Computed values

Task: estimate the MVS result for the (100) surface of CuIrS2 (P2/m) (11.8 Å film).
Answer: IP 3.92 eV